Y$_4$Lu$_6$Te$_{15}$ (No. 12) / r2SCAN+D4 / density: 6.51 g/cm³
GaTaO4 (I41md) / DFT-r2SCAN / density: 8.03 g/cm³ / energy above competing phases: 40 meV/atom / cohesive energy: 6.34 eV/atom
Zr2TlAsSe2 (P-6m2, #187) / r2SCAN+rVV10 / density: 7.10 g/cm³ / energy above competing phases: 29 meV/atom / cohesive energy: 5.03 eV/atom / states at Fermi level: 0.39 per eV per atom
Hf$_2$N$_2$Te (No. 194) / DFT-r2SCAN / density: 10.43 g/cm³ / cohesive energy: 6.55 eV/atom / states at Fermi level: 0.071 per eV per atom
Hg2GeTe2Se2 (C2) / r2SCAN+rVV10 / density: 7.10 g/cm³ / energy above competing phases: 28 meV/atom / cohesive energy: 2.45 eV/atom
CsSi3P2 (Amm2) / r2SCAN+rVV10 / density: 2.90 g/cm³ / energy above competing phases: 83 meV/atom / cohesive energy: 4.00 eV/atom
Al$_2$GaV (No. 139) / r2SCAN+rVV10 / density: 5.05 g/cm³ / energy above competing phases: 90 meV/atom / cohesive energy: 4.09 eV/atom / states at Fermi level: 0.46 per eV per atom
SnPb$_3$O$_5$ (No. 26) / DFT-r2SCAN / density: 8.61 g/cm³ / energy above competing phases: 65 meV/atom / cohesive energy: 4.29 eV/atom
Cu$_5$Co$_3$C (No. 164), no spin / DFT-r2SCAN / density: 9.00 g/cm³ / cohesive energy: 4.31 eV/atom / states at Fermi level: 1.122 per eV per atom
In$_4$Pt$_2$Zr$_5$ (No. 55) / DFT-r2SCAN / density: 9.43 g/cm³ / energy above competing phases: 23 meV/atom / cohesive energy: 5.19 eV/atom / states at Fermi level: 0.56 per eV per atom
Cd$_5$I$_8$ (No. 10) / r2SCAN+rVV10 / density: 5.35 g/cm³ / energy above competing phases: 33 meV/atom / cohesive energy: 2.03 eV/atom
Mo$_2$WNaKO$_{10}$ (No. 19) / r2SCAN+U+rVV10 / density: 4.76 g/cm³